First-principles data

* Bi2SeS3 (space group Cmc21): vdW-DF-cx calculated density 6.70 g/cm3, energy relative to competing phases 23 meV atom⁻¹
* Ba4Ta2S9 (space group P321): r2SCAN meta-GGA calculated density 4.77 g/cm3, energy relative to competing phases -16 meV atom⁻¹, cohesive energy 5.29 eV atom⁻¹
* hexagonal tantalum diboride, face: (0 0 1): r²SCAN+rVV10 average surface energy of the equilibrium crystal shape 1.85 J/m^2, flatness of the crystal's equilibrium form 1.05, crystal elongation from the Wulff construction 1, sphericity of the Wulff shape 0.88, nanoparticle formation energy (size 5 nm) -0.556 eV atom⁻¹, relative area of the {0001} form in the equilibrium morphology 0.0 %
* MgWN₂ (space group P2₁/m): TASK computed band gap 0.00 eV
* BaAgP (space group P6₃/mmc): r²SCAN+rVV10 calculated density 5.95 g/cm3, energy relative to competing phases -62 meV atom⁻¹, cohesive energy 3.87 eV atom⁻¹
* IrOs₂O₆ (110) (space group P4₂/mnm): r2SCAN meta-GGA surface formation energy 1.61 J/m^2
* Mg₆TiO₈ (space group Cmcm): HSE06 hybrid DFT energy relative to competing phases 30 meV atom⁻¹
* Tm13Te20 (space group P2/m): r²SCAN+rVV10 (remark: 4f levels left out) computed band gap 0.00 eV
* CaMg3O4 (space group R-3m), interstitial Cu: r²SCAN, against HSE06's band edges min(ET − EV, EC − ET) for the deepest defect level 1.24 eV
* vulcanite CuTe (space group Pmmn): r2SCAN meta-GGA bulk modulus K 19 GPa
* HoPdGa₂ (010) (space group Cmcm), alt. termination: r2SCAN meta-GGA electron work function 4.44 eV
* Ta₄SiS₂ (space group I4/mcm): r2SCAN meta-GGA calculated density 11.69 g/cm3, energy relative to competing phases 459 meV atom⁻¹, cohesive energy 6.42 eV atom⁻¹, density of states at the Fermi energy 0.36 per eV per atom
* Fe₂WAl (space group Fm3̄m): r2SCAN meta-GGA magnetization M 0.00 μB/atom
* Li₄Ta₃W₄Re₃N₁₆ (101) (space group Amm2): GGA-PBEsol (remark: may be polar) surface formation energy 2.35 J/m^2
* BaO (space group P63/mmc), K on Ba's site: the study of a defect (r²SCAN, against HSE06's band edges, with one trapped carrier's self-interaction removed) defect formation energy at mid-gap under the most favorable growth conditions -0.46 eV
* Zr₆GeTa₂O₁₈ (space group C2/c): r2SCAN meta-GGA modulus of elasticity in shear 78 GPa, tensile modulus 203 GPa